Calculated properties

Mg2OSe (Pmmn), electrons | HSE06 with spin–orbit coupling | Seebeck coefficient at 600 K and a carrier concentration of 1e+18 cm⁻³: -424 μV K⁻¹ | Seebeck coefficient at 600 K and a carrier concentration of 1e+19 cm⁻³: -239 μV K⁻¹ | Seebeck coefficient at 600 K and a carrier concentration of 1e+20 cm⁻³: -123 μV K⁻¹